{"compound": "adsorbate-free Pt(111) surface", "system": "ordered monolayer of the carboxylic acid C7H5F9O2 (R-COOH → RCOO* + ½ H2, R = 1H,1H,2H,2H-perfluorohexyl), packing density 3 molecules/nm², 1 per supercell", "method": "rev-vdW-DF2", "remark": "this kind of calculation missed its lab check", "coating thickness t (highest atom of the surface before coating to highest atom of the monolayer, H ignored) [angstrom]": 9.1}